Calculated properties

Compound, System, Theory, Remark, Depth of the bulk conduction band minimum below the mean vacuum level of the two faces [eV]
free-standing (101) slab of nonpolar orthorhombic (Pbcn) HfO2 with 8 cation layers, "hkl in the 4.9 × 5.7 × 5.2 Å cell setting, 3 H2O/41 Å² adsorbed on each face", one-shot HSE06 on r2SCAN+rVV10 orbitals and geometries, not checked against measurements; sensitive to the arrangement of H; the k-mesh can miss a band edge, 1.03